crystal, symmetry, case, theory, remark, result
TaCl₅···SiH₃N(CH₃)₂ reactant complex on the gas-phase ligand-exchange pathway to Ta(N(CH₃)₂)Cl₄ + SiH₃Cl, -, singlet, PW6B95-D3(BJ)//ωB97X-D3(BJ), not checked against measurements, H − H(separated reactants) at 298 K -83.6 kJ/mol
GaP, F4̄3m, "embedded four-layer slab with hexagonal stacking on (111), both faces together", HSE06 on r2SCAN geometries, -, change in electron potential energy across the fault in the direction of the cation face 0.002 eV
non-crystalline In–Ga–Zn oxide with [In]:[Ga]:[Zn] = 5:1:6, -, "Zn atom (bonded to 4 O; 3.52 Å from the defect) at an O vacancy (charge +2; the missing O was bonded to 1 In, 1 Ga and 2 Zn; nearest metals In at 2.2 Å, Zn at 2.6 Å, Zn at 2.8 Å, Ga at 2.9 Å and Zn at 3.0 Å)", DFT-r2SCAN, "not checked against measurements; a learned potential made the glass; the structure isn't a minimum in HSE06; without the cell's charged background, about 0.2 eV higher per unit of positive charge; with the core hole its sign may differ", "Zn 1s binding energy shift in the initial-state approximation, relative to the Zn mean in the pristine film -0.01 eV; ΔEB(Zn 1s, initial state) with respect to the same site in the defect-free cell -0.01 eV"
a-SiO₂ slab with 4.1 surface OH per nm², -, "reaction [C11H19O2]* + RuO4 → [C11H19O2]O2RuO2* at a full inhibitor layer of 2,2,6,6-tetramethyl-3,5-heptanedione (enol) (bound by Hthd + OH* → C11H19O2* + H2O; 1.4 per nm²), 1.45 nm² cell, gas at 10 Pa", transition-state theory on r2SCAN+rVV10, not checked against measurements; one patch of a glass that a learned potential made; the reference layer relaxed to a lower form; the slab has a lower form; with estimated vibrations, "Ea(from adsorbed state, 250 °C) in the Arrhenius rate law 0.60 eV; lg(A/s⁻¹) for the forward reaction of the adsorbed reactant, T = 250 °C 11.7; lg(k/s⁻¹) for the reaction starting from the adsorbed state, 250 °C 5.9; log10 of the backward rate constant (s⁻¹) at 250 °C -0.8; log10(forward TOF / s⁻¹) at 250 °C, without the back reaction -1.5"
aqueous-phase deprotonation reaction [LaCl(H₂O)₇]²⁺ → [LaCl(OH)(H₂O)₆]⁺ + H⁺, -, -, r2SCAN-D4/SMD//B3LYP-D4 with 12 explicit outer waters, the same calculation in ωB97M-V/SMD missed its lab check; the method's mean absolute error on like measurements is 2.6 log units; a species may have a lower form, ionisation constant pKa at 25 °C 7.1
4H-SiC (P63mc) with P on 2.78% of the Si sites (1.3×10²¹ cm⁻³), -, "periodic array of neutral dopants, site beside 4 C (quasi-cubic), at the undoped r2SCAN lattice, site symmetry 3m, no spin-orbit coupling", TASK on r2SCAN geometries, "the same calculation in HSE06 missed its lab check; another form is close in energy, and other methods may prefer it", optical effective mass of the undoped host in the rigid-band approximation at the same electron concentration 0.428 m_e; bare plasma energy for the same number of electrons in the rigid bands of the undoped host 2.08 eV
2H-Se₂W, P6₃/mmc, "point defect Te_Se, with the pure elements as reservoirs", rev-vdW-DF2 with HSE06 band edges, not checked against measurements, defect formation enthalpy with the Fermi energy at midgap 0.86 eV; most stable charge state with the Fermi level at midgap 0.00 e
molecular O₂ interstitial defect in amorphous InZnO (In/Zn = 1/5), -, "at a site beside a void where it rests at charge 0 as a triplet O2 molecule, with O bonded to Zn at 2.27 Å, and O bonded to Zn at 2.34 Å, Zn at 2.50 Å", DFT-HSE06, "a learned potential made the glass; not checked against measurements, and a related check on crystals missed; one site in one model", defect correlation energy U_eff 1.02 eV
"F⁻ formation from gaseous IrF₄ by electron-induced ion-pair dissociation, leaving IrF₃⁺", -, -, PBE0-D3(BJ)//ωB97X-D3(BJ), "not checked against measurements; includes a large, rough spin-orbit shift; a ground state's spin is unsure", 0 K thermochemical threshold energy 11.38 eV
non-crystalline In–Ga–Zn oxide with [In]:[Ga]:[Zn] = 1:1:4, -, "Zn atom (bonded to 4 O; 3.89 Å from the defect) at an O vacancy (charge +2; the missing O was bonded to 1 In and 3 Zn; nearest metals Zn at 2.0 Å, Zn at 2.3 Å, In at 2.4 Å, Zn at 2.6 Å and Zn at 3.3 Å)", DFT-r2SCAN, such values missed their lab check; a learned potential made the glass, C_Q(⁶⁷Zn) 18.4 MHz; asymmetry ηQ of the quadrupole coupling tensor 0.55
rock salt GaN with Sc on 29.2% of the cation sites, -, "stress-free, one quasi-random Ga34Sc14N48 cell", DFT-PBEsol, -, cell length a 4.303 Å
aqueous cleavage of the Si-H bond of Si-H on the dimer of a nine-atom cage cut from Si(100) and capped with H (a cluster model of silicon) by F⁻, -, "3 further explicit waters, etchant at 1 mol/L, associative path", ωB97M-V/SMD//B3LYP-D4, this method missed its lab check, "electronic energy of the pre-reaction complex with respect to the separated reactants -23.8 kJ/mol; electronic energy ΔE of transition state 1 (2 hydrogen transfers and Si–O bond formation) referenced to the free reactants 47.8 kJ/mol; electronic energy change from the separated reactants to the first intermediate (adduct) 31.7 kJ/mol; electronic energy of the second transition state relative to the separated reactants (Si-F forms, Si-O breaks and 3 H transfers) 82.6 kJ/mol; ΔE_elec of INT2 (adduct) vs. separated reactants -12.8 kJ/mol; electronic energy of the third transition state relative to the separated reactants (Si-H breaks and H transfer) 90.3 kJ/mol"
SiI₂OH adsorbed on the (110) facet of Mo₃Si with Si as the terminating layer, -, -, RPBE//rev-vdW-DF2, the same calculation in rev-vdW-DF2 missed its lab check, ΔEf [H₂O(g)/SiH₄(g)/HI(g)/H₂(g) reference] -2.82 eV
CoSi, P2₁3, "random substitution of cobalt by silicon, 6.2 per 100 lattice sites, or 12% of the Co sites", DFT-PBEsol, not fully relaxed, "g(EF), electronic density of states per atom at the Fermi level 0.45 states/(eV atom)"
amorphous Al2O3 with 7.2 OH per nm², -, "reaction O-H* + hexyne → O-(hexyne·H)* (hexyne = 3-hexyne), 1.11 nm² cell, gas at 10 Pa", transition-state theory on rev-vdW-DF2//r2SCAN+rVV10, "this method missed its lab check on sticking probabilities; a lower path may exist; includes a surface proton's move; one patch of a glass that a learned potential made; the product can fall back, so it assumes a further step that takes 1 s; the slab has a lower form", "log10 of the net turnover frequency in s⁻¹ at 150 °C, neglecting competing reactions -11.7; log10 of the net turnover frequency in s⁻¹ at 250 °C, neglecting competing reactions -10.4; log10 of the net turnover frequency in s⁻¹ at 350 °C, neglecting competing reactions -11.1; log10 of the net turnover frequency in s⁻¹ at 450 °C, neglecting competing reactions -11.6"
W, Im3̄m, "boron atoms inserted at random interstitial positions, 3.0 per 100 lattice sites", LDA on PBEsol geometries, -, "g(EF), electronic density of states per atom at the Fermi level 0.50 states/(eV atom)"
dimerized silicon (100)-(2×1) with one Si–H bond per dimer atom, -, "reaction Si-H* + SiHCl3 → Si-Cl* + SiH2Cl2 (ligand's swap with surface hydrogen), 1.18 nm² cell", HSE06-D3(BJ)//r2SCAN+rVV10 with a ωB97M-V cluster correction, not checked against measurements, activation energy Ea measured from the adsorbed state 1.74 eV; transition state energy ETS referenced to the non-interacting reactants 1.31 eV; reverse energy barrier from the product state before desorption 1.67 eV; overall energy barrier including desorption (largest rise from any state to a subsequent one) 1.74 eV
non-crystalline In–Ga–Zn oxide with [In]:[Ga]:[Zn] = 10:1:1, -, "In atom (bonded to 5 O; 2.97 Å from the defect) at an O vacancy holding two H (charge 0; as two H on metals; the missing O was bonded to 4 In; nearest metals In at 2.1 Å, In at 2.2 Å, In at 2.3 Å, In at 2.3 Å and In at 3.4 Å)", HSE06 on r2SCAN geometries, "such values missed their lab check, which had only other elements; a learned potential made the glass", ¹¹⁵In quadrupolar coupling constant C_Q 185 MHz
Al₂Cu, I4/mcm, stoichiometric crystal, PBEsol + transition-state theory with r2SCAN vibrations, the same calculation in r2SCAN missed its lab check on diffusion in compounds; a lower path may exist, "local Arrhenius slope −kB ∂ln D/∂(1/T) at 300 °C for net-transport, non-tracer D of Al within the basal plane 1.89 eV; log10 of the mass-transport (not tracer) diffusion coefficient of Al in cm²/s at 100 °C in the basal plane -27.1; log10 of the mass-transport (not tracer) diffusion coefficient of Al in cm²/s at 300 °C in the basal plane -18.2; log10 of the mass-transport (not tracer) diffusion coefficient of Al in cm²/s at 400 °C in the basal plane -15.7"
NH₂O⁻-induced splitting of the Si–N bond of the water-solvated silicon nitride cluster Si(NH₂)₂F-NHSiH₃, -, "3 further explicit waters, etchant at 1 mol/L, associative path", ωB97M-V/SMD//B3LYP-D4, this method missed its lab check, "complexation free energy at 25 °C (reactant complex minus separated reactants) 18.5 kJ/mol; free energy of the Si–O bond-forming transition state TS1 relative to the isolated reactants at 25 °C 45.1 kJ/mol; G_rel of the 1st intermediate (adduct, T = 25 °C, referenced to separated reactants) -17.4 kJ/mol; G(TS2) − G(separated reactants) for H transfer at 25 °C 0.0 kJ/mol; Gibbs free energy of the second intermediate (adduct) relative to the separated reactants at 25 °C -12.5 kJ/mol; ΔG(isolated reactants → TS3) at 25 °C with the Si-O bond forming in TS3 36.7 kJ/mol"
second intermediate in the aqueous cleavage of the Hf-O bond of Hf(OH)3-OZr(OH)3 (a cluster model of doped or mixed HfO2) by H2O2 (keeping its O-O bond), -, "3 further explicit waters, etchant at 1 mol/L, a path on which the metal first binds the new group; at this point: with the bond whole and a new group other than water on the metal", ωB97M-V/SMD//B3LYP-D4, -, Hf-O Wiberg bond order (bond to the leaving group) 0.45; intrinsic atomic orbital partial charge on the central hafnium atom 1.71 e; IAO-derived partial atomic charge on the O being displaced -0.83 e
H₂PO₄⁻-induced splitting of the Si–N bond of the water-solvated silicon nitride cluster SiF₃-NHSiH₃, -, "3 further explicit waters, etchant at 1 mol/L, associative path", r2SCAN-D4/SMD//B3LYP-D4, this method missed its lab check; ωB97M-V's Si-N barriers are far below those from measured etch rates, largest free energy barrier at 25 °C measured from the reactants or any preceding minimum 34.7 kJ/mol; log10 of the Eyring rate constant per bond (s⁻¹) at 25 °C and 1 M etchant 6.7
C₂H₄* → 2 CH₂* on Al/Rh-terminated RhAl(110), -, -, harmonic transition-state theory on optB88-vdW//rev-vdW-DF2, the same calculation in rev-vdW-DF2 missed its lab check on barriers, "decadic logarithm of the forward rate coefficient in s⁻¹ at 200 °C -7.4; decadic logarithm of the forward rate coefficient in s⁻¹ at 300 °C -3.9; decadic logarithm of the forward rate coefficient in s⁻¹ at 400 °C -1.5; lg(k_rev/s⁻¹) at 300 °C, site-normalised, unit coverages 7.5; log10 of the reactive sticking coefficient at 300 °C -11.5"
oxygen vacancy near the a-HfO₂/a-Al₂O₃ interface, -, "1.9 Å into the amorphous Al2O3 from interface 1, total charge +2, reaction: H in the O vacancy + H on a nearby anion → the vacancy + H2", DFT-r2SCAN, "one path at one site in one model; only H's modes are counted, with one too many at the saddle; not checked against measurements", "ZPE correction to the forward barrier (H) -0.103 eV; zero-point vibrational energy (ZPVE) correction to the forward barrier height, deuterium case -0.073 eV; ΔZPE of the reverse barrier with hydrogen -0.024 eV; ZPVE correction to the reverse reaction barrier with D -0.017 eV; ZPE correction to the reaction energy (H) -0.079 eV; ΔZPE of reaction for D -0.056 eV"
La₂O₃ with an amorphous structure, -, "reaction La-O + HF → La-F + H-O of one molecule with one La-O bond, at one 2.48 Å bond picked as typical, with the attacked La bonded to 7 O, and the leaving O to 4 La at angles of 93°, 98° and 103° to the bond, in the product", r2SCAN+rVV10, a learned potential made the glass; other bonds change too; the molecule falls apart with no barrier; the attacked bond doesn't fully break, net atomic charge on the attacked La (Bader) 2.10 e; leaving O Bader charge -1.37 e; q_Bader(F of the molecule) -0.83 e; AIM charge on the hydrogen atom being transferred 0.63 e
vapor-phase ligand metathesis of MoF₆ with TiCl₄ giving MoClF₅ and TiCl₃F, -, -, r2SCAN-D4//ωB97X-D3(BJ) (ωB97X-V for some structures), not checked against measurements, "ΔHTS (298 K, singlet, step 1 of 2, vs. separated reactants) 36.3 kJ/mol"
the gas-phase dissociation RuCl → Ru + Cl, -, -, ωB97M-V//ωB97X-D3(BJ), "not checked against measurements; includes a large, rough spin-orbit shift; an atom's spin-orbit lowering may be too small", bond dissociation energy D_0 3.94 eV
amorphous indium-gallium oxide (1:2 In:Ga), -, "In atom (neighbours O at 2.15, 2.15, 2.16, 2.20, 2.21 and 2.63 Å; nearest metal Ga at 3.13 Å; 4.08 Å from the defect) at an O vacancy holding one H (charge 0; as H on metal; the missing O was bonded to 2 In and 1 Ga; nearest metals Ga at 1.6 Å, In at 2.2 Å, In at 2.7 Å, Ga at 3.1 Å and Ga at 3.4 Å)", DFT-r2SCAN, a learned potential made the glass; this form is never the stable one in HSE06, s-projected atomic spin population (PAW sphere) 0.004 electrons; p-projected spin density integrated over the atomic PAW sphere 0.000 electrons; d-orbital spin population in the atom's PAW sphere 0.001 electrons
monoclinic HfO₂, P2₁/c, "point defect Si_Hf, net spin 1 μB at charge +1 and 0 μB at charge 0", HISS, "such barriers missed their lab check, and real ones can be far lower", "classical e⁻ capture barrier (CCD curve crossing, q_initial = +1) 1.70 eV"
clean Cu(111), -, "butyl(dimethylamino)dimethylsilane adsorbed, 1.48 nm² cell, gas at 10 Pa", transition-state theory on r2SCAN+rVV10, -, "log10 θeq of the intact molecule at 250 °C, neglecting reactions -2.9"
*SiH₃CH₃ decomposition to *CH₃ + *SiH₃ over the Si-terminated (021) facet of ZrSi₂ (lattice constants c < a < b), -, -, harmonic transition-state theory on optB88-vdW//rev-vdW-DF2, the same calculation in rev-vdW-DF2 missed its lab check on barriers, "decadic logarithm of the forward rate coefficient in s⁻¹ at 200 °C -0.1; decadic logarithm of the forward rate coefficient in s⁻¹ at 300 °C 1.9; decadic logarithm of the forward rate coefficient in s⁻¹ at 400 °C 3.3; lg(k_rev/s⁻¹) at 300 °C, site-normalised, unit coverages -7.5; log10 of the reactive sticking coefficient at 300 °C -9.5"
clean (100)-oriented TiN surface, -, "reaction [C5H4N]* + Mo(NtBu)2(NMe2)2 → NMe2* + [C5H4N]Mo(NtBu)2(NMe2)* (Mo(NtBu)2(NMe2)2 = bis(tert-butylimido)bis(dimethylamido)molybdenum) at a full inhibitor layer of pyridine (bound by pyridine → C5H4N* + ½ H2; 4.5 per nm²), less one molecule per cell,, 1.78 nm² cell, gas at 10 Pa", transition-state theory on rev-vdW-DF2//r2SCAN+rVV10, "not checked against measurements; from a constrained structure, not a true saddle; the final products' energy is unknown; with estimated vibrations", "log10 of the net turnover frequency in s⁻¹ at 150 °C, neglecting competing reactions -51.4; log10 of the net turnover frequency in s⁻¹ at 250 °C, neglecting competing reactions -43.0; log10 of the net turnover frequency in s⁻¹ at 350 °C, neglecting competing reactions -37.2"